Computed values

| Formula | Space group | System | Theory | Remark | Result |
|---|---|---|---|---|---|
| AlSc4YN6 | P2/m, No. 10 | neutral scandium vacancy (V_Sc) (site 2 of 2), 24-atom simulation cell | PBEsol | doubtful: the moment doesn't fit the electron count, so bands are partly filled on this k-mesh | total magnetization of the cell 1.593 Bohr magnetons; maximum spin magnetic moment on a single atom 0.383 Bohr magnetons |
| SrWO4 (strontium tungstate) | C2/c, No. 15 | rhenium substituting for tungsten (Re_W), substituted fraction x = 1/4 | r²SCAN | - | total magnetization of the cell 1 Bohr magnetons; maximum spin magnetic moment on a single atom 0.412 Bohr magnetons |
| Ag3PSe4 | Pmn2_1, No. 31 | chromium substituting for phosphorus (Cr_P), substituted fraction x = 1/4 | r2SCAN+rVV10 | - | total magnetization of the cell 1.001 Bohr magnetons; maximum spin magnetic moment on a single atom 2.024 Bohr magnetons |
| OsHCl6 | C2/m, No. 12 | iridium substituting for osmium (Ir_Os), substituted fraction x = 1/4 | LDA | - | total magnetization of the cell 1 Bohr magnetons; maximum spin magnetic moment on a single atom 1.488 Bohr magnetons |
| HfTiO4 | Pnc2 | neutral Hf vacancy, 24-atom cell | TM | - | total magnetization of the cell 4 Bohr magnetons; maximum spin magnetic moment on a single atom 0.579 Bohr magnetons |
| antifluorite lithium oxide | - | mercury substituting for lithium (Hg_Li), substituted fraction x = 1/32 | r2SCAN+D4 | - | total magnetization of the cell 1 Bohr magnetons; maximum spin magnetic moment on a single atom 0.146 Bohr magnetons |
| GeSb2Te4 (GST124) | R3m, No. 160 | ruthenium substituting for antimony (Ru_Sb) (site 2 of 2), substituted fraction x = 1/8 | CAM-B3LYP | doubtful | total magnetization of the cell 0.499 Bohr magnetons; maximum spin magnetic moment on a single atom 0.099 Bohr magnetons |
| 2H-zinc sulfide | - | ruthenium substituting for zinc (Ru_Zn), substituted fraction x = 1/18 | r²SCAN | doubtful: a missing or small moment may come from starting with too little spin, or none | total magnetization of the cell 2 Bohr magnetons; maximum spin magnetic moment on a single atom 1.307 Bohr magnetons |
| Na2KAsI6 | R3, No. 146 | neutral potassium vacancy (V_K), 40-atom simulation cell | r2SCAN+D3(BJ) | doubtful: the moment doesn't fit the electron count, so bands are partly filled on this k-mesh | total magnetization of the cell 0.886 Bohr magnetons; maximum spin magnetic moment on a single atom 0.079 Bohr magnetons |
| Mg2ScSbO6 | R3 | neutral Sc vacancy, 40-atom cell | r2SCAN+rVV10 | - | total magnetization of the cell 3 Bohr magnetons; maximum spin magnetic moment on a single atom 0.685 Bohr magnetons |
| Na2SiTeO6 | R3, No. 146 | vanadium substituting for tellurium, substituted fraction x = 1/4 | LDA+U | - | total magnetization of the cell 0.999 Bohr magnetons; maximum spin magnetic moment on a single atom 0.134 Bohr magnetons |
| Al6PAs3Sb2 | P3m1, No. 156 | neutral aluminum vacancy (V_Al) (site 5 of 6), 48-atom simulation cell | AM05 | doubtful | total magnetization of the cell 0.333 Bohr magnetons; maximum spin magnetic moment on a single atom 0.026 Bohr magnetons |
| ZnBeS2 | I-42d, No. 122 | neutral zinc vacancy (V_Zn), 32-atom simulation cell | PBEsol+SOC | doubtful: the moment doesn't fit the electron count, so bands are partly filled on this k-mesh | total magnetization of the cell 1.115 Bohr magnetons; maximum spin magnetic moment on a single atom 0.163 Bohr magnetons; magnitude of the largest atomic orbital magnetic moment 0.001 Bohr magnetons |
| monoclinic indium germanate | - | molybdenum substituting for indium (Mo_In), substituted fraction x = 1/6 | r²SCAN | - | total magnetization of the cell 3 Bohr magnetons; maximum spin magnetic moment on a single atom 1.939 Bohr magnetons |
| Ag4SSe | P4mm, No. 99 | lead substituting for silver (Pb_Ag), substituted fraction x = 1/16 | BEEF-vdW | doubtful: the moment doesn't fit the electron count, so bands are partly filled on this k-mesh | total magnetization of the cell 0.777 Bohr magnetons; maximum spin magnetic moment on a single atom 0.138 Bohr magnetons |
| Rb2NaMnO4 | P21/m | Tc substituting for Mn, 1 in 4 | DD-RSH-CAM | doubtful: the run may have ended in a false, metastable or unconverged electronic or spin state | total magnetization of the cell 4 Bohr magnetons |